## (101)-oriented AlCoTa4 surface (P4/mcc), 7.8 Å thick film
r2SCAN meta-GGA results
WF: 4.34 eV

## CoPt2O6, (10-10) film, about 13 Å thick (on the ordered crystal's own axes), with Se for the outermost O
HSE03 results
remark: doubtful: this k-mesh is coarse for a metal
WF: 5.82 eV

## (010)-oriented Sn2AuLa5 surface (Pbam), 12.8 Å thick film
DFT (PBEsol) results
WF: 2.53 eV

## Pd5Ag4Zn (P4/mmm), (110) surface, 8.0 Å film
HSE06 hybrid DFT results
WF: 4.62 eV

## FeCoNi3 (I4mm), (100) surface, 6.1 Å film
HSE06 hybrid DFT results
WF: 4.03 eV

## NiAlGe (F-43m), (110) surface, 3.9 Å film
HSE06 hybrid DFT results
remark: doubtful
WF: 4.74 eV

## Rh5Cu (C2/m), (110) surface, 13.6 Å film
HSE06 hybrid DFT results
WF: 4.46 eV

## (10-10)-oriented Al3Ga2RuSc3 surface (P-62m), 5.7 Å thick film
HSE06 hybrid DFT results
WF: 3.33 eV

## AsSeCl (P3m1), 2D slab, layer count 3
mTASK results
remark: doubtful
WF: 3.31 eV

## (11-20)-oriented TiKS2 surface (R3m), 3.5 Å thick film
r2SCAN+D3(BJ) results
WF: 3.04 eV

## (100)-oriented Pd3Se2 surface (Cmcm), 3.6 Å thick film
vdW-DF-C09 results
WF: 5.07 eV

## (100)-oriented Bi2Sc2La2P surface (I4/mmm), 4.8 Å thick film
HSE06 hybrid DFT results
WF: 2.92 eV